DFT results

Crystal	System	Method	Remark	Result
pristine (100) surface of TiN	reaction Hf(MeCp)2Me2 → Hf(MeCp)Me2* + MeCp* (Hf(MeCp)2Me2 = dimethylbis(methylcyclopentadienyl)hafnium), 1.78 nm² cell	optB88-vdW//r2SCAN+rVV10	not checked against measurements	reaction energy (from the separated reactants to the adsorbed products) -0.86 eV
4H-SiC(0001) surface with one OH group bonded to each topmost Si	reaction O-H* + Ru(PhEt)(Et-chd) → O-Ru(PhEt)(Et-chd·H)* (Ru(PhEt)(Et-chd) = (1-ethyl-1,4-cyclohexadiene)(ethylbenzene)ruthenium), 0.98 nm² cell	optB88-vdW//r2SCAN+rVV10	not checked against measurements; on the hexagonally stacked one of this polytype's two terraces	reaction energy (from the separated reactants to the adsorbed products) 0.09 eV
amorphous WO3 surface bearing 4.1 OH groups per square nanometer, a model of the native oxide on W metal	reaction O-H* + MoCl5 → O-MoCl4* + HCl at a full inhibitor layer of 3-hexyne (bound by hexyne + H* → C6H11*; 2.7 per nm²), less one molecule per cell,, 1.46 nm² cell	HSE06-D3(BJ)//r2SCAN+rVV10	not checked against measurements; one patch of a glass that a learned potential made	reaction energy (from the separated reactants to the separated products) 0.27 eV
amorphous HfO2 with 6.7 OH per 100 Å² of surface	reaction C2F3O2* + H2O → CF3COOH + OH* at a full inhibitor layer of CF3COOH (bound by CF3COOH + OH* → C2O2F3* + H2O; 4.2 per nm²), 1.19 nm² cell	optB88-vdW//r2SCAN+rVV10	r2SCAN+rVV10 missed its lab check on layers' densities and losses; one patch of a glass that a learned potential made	reaction energy (from the separated reactants to the adsorbed products) 0.23 eV; reaction energy (from the separated reactants to the separated products) 1.06 eV
bare W(110)	reaction WCl5 → WCl4* + Cl* at a full inhibitor layer of aniline (bound by aniline → C6H6N* + ½ H2; 2.7 per nm²), less one molecule per cell,, 1.48 nm² cell	rev-vdW-DF2//r2SCAN+rVV10	not checked against measurements	reaction energy (from the separated reactants to the adsorbed products) -4.59 eV
bare Cu(111) surface	reaction Ru(tmm)(CO)3 → Ru(CO)3* + tmm* (Ru(tmm)(CO)3 = tricarbonyl(trimethylenemethane)ruthenium), 0.88 nm² cell	RPBE//r2SCAN+rVV10	not checked against measurements	reaction energy (from the separated reactants to the adsorbed products) 1.12 eV
bare Ru(0001) surface	reaction C7H18NSi* → CH2* + C6H16NSi* at a full inhibitor layer of (diethylamino)trimethylsilane (bound by SiMe3(NEt2) → SiC7H18N* + ½ H2; 1.9 per nm²), 1.57 nm² cell	r2SCAN+rVV10	this method missed its lab check on layers' densities and losses; the products may lie far above their lowest places	reaction energy (to the adsorbed products) -0.22 eV
bare Mo(110) surface	reaction MoCl5 → MoCl4* + Cl* at a full inhibitor layer of pinacolborane (bound by HBpin → BC6H12O2* + ½ H2; 2.6 per nm²), 1.54 nm² cell	optB88-vdW//r2SCAN+rVV10	not checked against measurements; other bonds change too	reaction energy (from the separated reactants to the adsorbed products) -3.78 eV